## Re3Co, (10-10)-oriented slab, about 9 Å thick, with W for the outermost Re
r²SCAN results
work function: 4.5 eV

## HfZr2N3 (Immm), (001) surface, 14.6 Å film
GGA-PBE results
work function: 2.9 eV

## SnSi3CGe3 (Cm), (010) surface, 7.6 Å film
vdW-DF results
work function: 3.8 eV

## MoGeSi (110) (No. 107), 4.6 Å film
PBE+D2 results
work function: 4.2 eV

## LuAuSn, (110) film, about 7 Å thick, with Hg for the outermost Au
r²SCAN results
work function: 4.4 eV

## TiSnSe2Te2 (No. 6), 2D form, 1 layer
r²SCAN+rVV10 results
remark: doubtful
work function: 5.5 eV

## Ti2CN (100) (No. 59), 7.5 Å film
optB88-vdW results
work function: 3.9 eV

## palladium ditelluride (PdTe2) (No. 205), (111) surface, 3.8 Å film
GGA-PBEsol results
remark: doubtful
work function: 4.8 eV

## L10 AuCu (110) (No. 123), 4.0 Å film
GGA-PBEsol results
work function: 5.1 eV

## AgGaSeTe (010) (No. 8), 4.0 Å film
optB88-vdW results
remark: doubtful: the cells may differ in a second way, such as a distortion that only some of them made, so their differences needn't come from the stated change
work function: 4.4 eV

## Na2LiNi3O6 (P-1), (001) surface, 18.6 Å film
GGA-PBE results
work function: 3.3 eV

## TaInS2 (11-20) (No. 187), 5.0 Å film
GGA-PBEsol results
work function: 4.1 eV

## molybdenum disulfide (MoS2), Cl replacing S (Cl_{S}) in a sheet, 12.5% Cl
MS2 results
remark: doubtful
work function: 4.1 eV

## AgCuAl3 (11-20) (No. 156), 8.5 Å film
GGA-PBE results
work function: 4.4 eV

## CoFe (001) (No. 13), 8.0 Å film
GGA-PBEsol results
work function: 4.5 eV

## TaNbP2 (100) (No. 44), 6.6 Å film
GGA-PBE results
work function: 4.1 eV